First-principles data

InBN2 [P-4m2, #115], at 4.5 gigapascals / DFT (PBEsol) (remark: without LO-TO splitting) / highest zone-center phonon frequency: 897 cm⁻¹